[DFT (PBE)] CaMg [R-3m], (11-20) face, film 11.1 angstroms in thickness: density of states N(E) averaged over approximately E_F ± 0.2 eV = 1.013 states/eV per atom
[DFT (PBE)] AgFeAs [P4/nmm] (remark: doubtful): density of states N(E) averaged over approximately E_F ± 0.2 eV = 0.439 states/eV per atom
[BLYP] ZrAlN2 [P-3m1], (10-10) surface, 7.8 Å film: density of states N(E) averaged over approximately E_F ± 0.2 eV = 0.283 states/eV per atom
[DFT (PBE)] PtNiSi2 [Pmc21], (010) surface, 11.5 Å film: density of states N(E) averaged over approximately E_F ± 0.2 eV = 0.485 states/eV per atom